We ran r2SCAN on a (001)-oriented surface of monoclinic KICl2 (potassium iododichloride) in C2/c, #15 (8.7 Å slab) and found that its VBM depth below vacuum is 6.7 eV.
We ran PBEsol on a (111)-oriented surface of cubic Ba2MgH6 (barium magnesium hydride) in Fm-3m, #225 (4.6 Å slab) and found that its VBM depth below vacuum is 3.9 eV.
We ran HSE12 on the (100) surface of Ba2HgAsBi in Cmc21 (7.2 Å film) and found that its VBM depth below vacuum is 3.8 eV.
We ran r2SCAN on the (010) surface of Sr2UCu2S5 in C2/m (3.9 Å film) and found that its VBM depth below vacuum is 4.1 eV.